Calculated properties

am-SiO2 with a surface OH concentration of 4.1 per nm², C atom (in C2F3O2; bonded to 3 F and C) of the adsorbed product of the step OH* + CF3COOH → O2CCF3* + H2O, coverage 0.69 per nm² by HSE06 ΔSCF on r2SCAN+rVV10 geometries (remark: not checked against measurements; one small patch, and a learned potential made the glass; the surface is metastable, as it has a lower form; the product may have lower forms) => C 1s core-level shift (CLS) from the line of C with bonds to 3 F and to C in gas-phase CF3COOH -0.63 eV